First-principles data

At the r2SCAN on HSE06 geometries level, the niobium-vacancy pair (Nb_Hf–Vac_O) in monoclinic hafnium(IV) oxide (charge +2, spin 1/2, on the O site with 3 Hf at a mean 2.08 Å, about C1 symmetry, nucleus: Nb with 6 O at 1.92 to 2.24 Å, part of the defect and with the most spin) shows a spin-up minus spin-down electron count in the atom's Voronoi cell of 0.501 electrons.

At the DD-PBE0 on HSE06 geometries level, Mg on Si's site next to interstitial O in 4H-SiC (P63mc) (4H polytype, charge -1, spin 1/2, on the quasi-cubic site of Si, about Cs symmetry, nucleus: Si with 4 C at 1.81 to 1.88 Å, 1.81 Å from the atom with the most spin, mean of 2 alike) shows a spin-up minus spin-down electron count in the atom's Voronoi cell of 0.009 electrons.